First-principles data

ωB97X-D3(BJ) run on gaseous Fe(OH)2, name: dihydroxoiron finished: Fe-O distance (center to ligand) = 1.791 Å, O-Fe-O angle = 178 degrees
ωB97X-D3(BJ) run on gaseous Fe(OH)2⁺, sextet, cation of: dihydroxoiron finished: Fe-O distance (center to ligand) = 1.698 Å, O-Fe-O angle = 151 degrees
ωB97X-D3(BJ) run on gaseous Fe(OAc)2⁺, sextet, cation of: bis(acetato)iron finished: Fe-O distance (center to ligand) = 1.933 Å, smallest O-Fe-O angle = 68 degrees, largest O-Fe-O angle = 133 degrees
ωB97X-D3(BJ) run on gaseous FeOF⁺, quintet, cation of: fluorooxoiron (remark: a ground state's spin is unsure) finished: Fe-O distance = 1.558 Å, Fe-F distance = 1.673 Å, F-Fe-O angle = 109 degrees